NbMo₂Se₂Te₄ (#156) by HSE06 (remark: doubtful: it includes the strain energy of another functional's geometry) -> E_form -0.5 eV atom⁻¹
CsHBr₂ (#140) by LDA -> V/N 31 Å³/atom
RbKMoCl₄Br₂ (#5), +2.4% [001] uniaxial strain, lateral dimensions fixed by HSE06 -> calculated bandgap 1.3 eV
PbSn2HgTe4 (P2/m) by SOGGA -> DOS near E_F (about ±0.4 eV) 0.375 states/eV per atom